First-principles data

DFT (LDA) predicts that a 2D sheet of Bi$_{2}$SbAsS$_{3}$Te$_{3}$ (remark: doubtful: the cell and its end members may not have kept one structure) has an E$_{mix}$ (reference: Bi$_{2}$Sb$_{2}$S$_{3}$Te$_{3}$ and Bi$_{2}$As$_{2}$S$_{3}$Te$_{3}$ sheets of the same type) of 2.243 meV per atom.